crystal; system; theory; remark; reaction energy of the ligand's uptake [eV]
a-Al2O3 surface, F surface density 7.2 nm⁻²; reaction Al(C2H5)* + F* + Zn(C2H5)2(g) → Al(C2H5)2* + ZnF(C2H5)(g) at a top Al atom (originally bonded to 2 O and 2 F), 1.11 nm² cell; rev-vdW-DF2//r2SCAN+rVV10; "not checked against measurements; a state may be metastable; one patch of a glass that a learned potential made; the surface is metastable, as it has a lower form"; 1.03
chlorinated (-111) facet of m-HfO2 carrying 9.2 Cl per square nanometre; reaction Hf* + Cl* + Htfac(g) → Hf(tfac)* + HCl(g) (tfac = trifluoroacetylacetonate) at a top Hf atom (originally bonded to 4 O and 3 Cl), 1.31 nm² cell; RPBE//r2SCAN+rVV10; "not checked against measurements; includes the strain of a crowded layer; may include a rearrangement of the surface"; -1.84
α-AlF3(01-12) at its fivefold site; reaction Al* + F* + Zn(C2H5)2(g) → Al(C2H5)* + ZnF(C2H5)(g) at a top Al atom (originally bonded to 5 F), 1.92 nm² cell; rev-vdW-DF2//r2SCAN+rVV10; "not checked against measurements; a state may be metastable"; 1.26